Simulation summary

r2SCAN run on cubic TiFeCoIn (No. 216) finished: E_f = -0.12 eV/atom
r2SCAN run on La6Cu2Ag (Immm) finished: E_f = -0.11 eV/atom
r2SCAN+rVV10 run on KTlSnSe2 (C2/m) finished: E_f = -0.73 eV/atom
r2SCAN run on YFeRh4Ga2 (P4/mmm) finished: E_f = -0.69 eV/atom